formula, symmetry, functional, result
intermetallic CaYAu2, "P4/mmm, no. 123", r2SCAN, density of states at the Fermi level with spin-orbit coupling 0.51 per eV per atom
intermetallic Y3Au4Ga4, "Immm, no. 71", r2SCAN, density of states at the Fermi level with spin-orbit coupling 0.38 per eV per atom
intermetallic CaY3Ir8, "R3m, no. 160", r2SCAN, density of states at the Fermi level with spin-orbit coupling 0.75 per eV per atom; E_coh with spin-orbit coupling 6.26 eV per atom
intermetallic Au4ZnBi, "P4/mmm, no. 123", r2SCAN, density of states at the Fermi level with spin-orbit coupling 0.30 per eV per atom